Computed values

r2SCAN gives the 78 O atoms in amorphous gallium zinc oxide with an atomic Ga:Zn ratio of 1:5 (pristine structure from quench run 3) (remark: not checked against measurements; a learned potential made the glass) an average initial-state chemical shift in O 1s binding energy for the 3 atoms coordinated to 2 Ga and 1 Zn, with respect to the mean over all oxygen atoms of 0.16 eV, an average initial-state chemical shift in O 1s binding energy for the 8 atoms coordinated to 1 Ga and 2 Zn, with respect to the mean over all oxygen atoms of -0.37 eV, an average initial-state chemical shift in O 1s binding energy for the 28 atoms coordinated to 1 Ga and 3 Zn, with respect to the mean over all oxygen atoms of 0.19 eV, an average initial-state O 1s binding energy shift of the 4 atoms coordinated by 3 Zn, relative to the average over all O atoms of -0.66 eV and an average initial-state O 1s binding energy shift of the 30 atoms coordinated by 4 Zn, relative to the average over all O atoms of -0.05 eV.

r2SCAN predicts that the 16 non-hydroxyl O atoms (those within 4 Å of the defect) at interstitial H (charge -1; as a hydroxyl; nearest metals Ga at 2.4 Å, In at 2.5 Å, In at 2.7 Å, In at 2.9 Å and In at 3.0 Å) in amorphous indium gallium oxide with an atomic In:Ga ratio of 2:1 (remark: not checked against measurements; a learned potential made the glass; the structure isn't a minimum in HSE06; it may ionize in a larger cell; metals trap two of the electrons, and in HSE06 such forms are almost never as stable as charge +1; without the cell's charged background, about 0.2 eV higher per unit of positive charge) has an average initial-state O 1s BE shift vs. the same atoms in the defect-free cell of -0.04 eV.

r2SCAN gives the 12 O atoms (those within 4 Å of the defect) at an O vacancy (charge +2; the missing O was bonded to 3 In and 1 Ga; nearest metals In at 2.4 Å, In at 2.5 Å, Ga at 2.7 Å, In at 2.7 Å and Ga at 3.2 Å) in amorphous In-Ga oxide (In:Ga = 1:1) (remark: not checked against measurements; a learned potential made the glass; the structure isn't a minimum in HSE06; without the cell's charged background, about 0.2 eV higher per unit of positive charge) an average initial-state O 1s BE shift vs. the same atoms in the defect-free cell of 0.20 eV.